DFT results

Within ωB97M-V//r2SCAN+rVV10, Zr(NMe2)4 adsorbed on hydroxylated monoclinic HfO2(-111), with 2.3 terminal OH and 2.3 bridging OH per nm² (coverage 0.76 per nm², intact) (remark: not checked against measurements; at best metastable, as a reacted form is lower in r2SCAN+rVV10) is found to have an adsorption energy (negative if bound) of -3.41 eV.
Within RPBE//rev-vdW-DF2, CH3 adsorbed on Rh(111) precovered with 6.0 CH3 per nm² (1.01 nm² cell) (remark: the same calculation in rev-vdW-DF2 missed its lab check on clean surfaces) is found to have an adsorption energy (negative if bound) of -1.14 eV and a change in adsorption energy from the clean surface (positive if weaker) of 0.28 eV.